Simulation summary

Li2C2O4·8H2O (space group P-1, no. 2) by r2SCAN+rVV10 => V/N 7.2 Å^3/atom
Li2InAlTe4 (space group Pc, no. 7) by r2SCAN+rVV10 => shear modulus 13 GPa, Young's modulus 33 GPa